Simulation summary

With PET-OMat-S+D3(BJ) (machine-learned potential), we obtain for a two-dimensional crystal of ordered W0.5Mo0.5Se2 (space group #51) (4 layers) a cleavage energy of 0.57 J/m2.

With r2SCAN meta-GGA, we obtain for the neutral phosphorus self-interstitial in Al3PAs2 (space group #44) (54-atom cell, from the pure elements) (remark: doubtful) a defect formation energy of 3.51 eV.

With DFT-LDA, we obtain for the ordered MgS0.8Te0.2 (100) surface (space group #119) (4.1 Å film) (remark: doubtful: it includes the strain energy of another functional's geometry) a surface energy of 0.57 J/m2.

Calculations on a two-dimensional crystal of calcium cadmium iodide CaCdI4 (space group #10) (4 layers) with HSEsol yield an ionization energy of 7.14 eV.